As dangling bond (backed by one Al, one Ga and one In) with O in place of the As near the interface of Al2O3 on As-terminated In0.5Ga0.5As(001), 0.8 Å into the In0.5Ga0.5As from interface 2, the lower As-terminated (001) face of In0.5Ga0.5As against Al2O3
functional: r²SCAN
remark: one site in one model; the same calculation in HSE06 missed its lab check
Fermi level position above the In0.5Ga0.5As VBM where the stable charge state changes between 0 and -2: 0.10 eV